Computed values

r²SCAN predicts that Ca4Rh3C5 in C2/m has a distance between nearest carbon atoms of 1.28 angstrom, a d<sub>NN</sub>(Rh–C) of 1.94 angstrom and a d<sub>NN</sub>(Ca–C) of 2.53 angstrom.
r²SCAN predicts that tricopper silicide in Fm-3m has a Bader volume averaged over Cu sites of 11.1 Å3 and a Bader volume averaged over Si sites of 13.5 Å3.
r²SCAN predicts that Ga<sub>2</sub>CoTi<sub>2</sub> in I4<sub>1</sub>/amd has an optical reflectivity R at 450 nm of 54 %, an optical reflectivity R at 550 nm of 53 %, an optical reflectivity R at 633 nm of 56 % and an optical reflectivity R at 650 nm of 56 %.
r2SCAN+U gives Cu<sub>2</sub>NiMn<sub>3</sub>P<sub>6</sub>O<sub>24</sub> in P1 an electron occupation of the 3d subshell per copper atom of 9.1, a barycentre of the filled part of the Cu 3d band referenced to the valence band edge E<sub>v</sub> of -4.04 eV, an electron occupation of the 3d subshell per nickel atom of 8.2, a barycentre of the filled part of the Ni 3d band referenced to the valence band edge E<sub>v</sub> of -1.64 eV, an electron occupation of the 3d subshell per manganese atom of 4.8 and a barycentre of the filled part of the Mn 3d band referenced to the valence band edge E<sub>v</sub> of -4.81 eV.
r²SCAN gives PuLi<sub>2</sub>SbSe<sub>4</sub> in P2/m a m<sub>h</sub>* (20° from c) of 0.29 m_e, a hole effective mass at 20 degrees from the direction perpendicular to the bc plane of 0.90 m_e and a m<sub>h</sub>* along b of 1.2 m_e.
r²SCAN gives ZrBa<sub>6</sub>O<sub>8</sub> in Fm-3m a shear modulus of 41.5 GPa, a Young modulus of 106 GPa, a Poisson's ratio of 0.28, a mass per unit volume of 5.54 g cm⁻³, a modulus of hydrostatic compression of 79.9 GPa and a universal anisotropy of 0.00.
r2SCAN+U predicts that FeSr<sub>2</sub>GeO<sub>6</sub> in Fm-3m has an optical reflectivity R at 450 nm of 19 %, an optical reflectivity R at 550 nm of 11 %, an optical reflectivity R at 633 nm of 8 % and an optical reflectivity R at 650 nm of 7 %.
r²SCAN predicts that Al<sub>2</sub>PtPd<sub>9</sub> in P4/mmm has a Bader volume averaged over Pd sites of 16.1 Å3, a Bader volume averaged over Pt sites of 17.1 Å3 and a Bader volume averaged over Al sites of 7.0 Å3.
r2SCAN+U+rVV10 gives NiK<sub>2</sub>Br<sub>6</sub> in Fm-3m an on-site magnetic moment m_Ni of 1.05 μB and an on-site magnetic moment m_Br of -0.12 μB.
r²SCAN predicts that Pd<sub>3</sub>RhLa<sub>2</sub>Si<sub>4</sub> in P-4m2 has an electron occupation of the 4d subshell per palladium atom of 9.2, a centroid of the occupied Pd 4d PDOS (E<sub>F</sub> = 0) of -4.18 eV, an electron occupation of the 3p subshell per silicon atom of 2.8 and a centroid of the occupied Si 3p PDOS (E<sub>F</sub> = 0) of -3.41 eV.
r²SCAN predicts that PdRh<sub>3</sub>V<sub>2</sub> in Cmmm has an average Bader charge of V of 1.18 e, an average Bader charge of Rh of -0.64 e and an average Bader charge of Pd of -0.44 e.
r²SCAN predicts that Sc<sub>2</sub>Cu<sub>3</sub>CsS<sub>5</sub> in Cmcm has a principal EFG component V<sub>zz</sub> at the Cs site of 10.5 ×10²¹ V/m², a Cs quadrupolar asymmetry parameter η<sub>Q</sub> of 0.37, an absolute value of the nuclear quadrupole coupling constant of cesium of 0.870 MHz, a frequency of the uppermost Cs NQR line of 0.184 MHz, a principal EFG component V<sub>zz</sub> at the Sc site of -1.57 ×10²¹ V/m² and a Sc quadrupolar asymmetry parameter η<sub>Q</sub> of 0.44.